HSE06 on r2SCAN geometries predicts that a Zn atom (bonded to 4 O; 3.59 Å from the defect) at an O vacancy (charge 0; the missing O was bonded to 3 In and 1 Ga; nearest metals In at 1.6 Å, In at 2.2 Å, In at 2.5 Å, Ga at 2.6 Å and Zn at 3.4 Å) in amorphous InGaZnO4 of low density (4.75 g/cm³) (remark: such values missed their lab check; a learned potential made the glass) has a quadrupole coupling C_Q of ⁶⁷Zn of 32.2 MHz.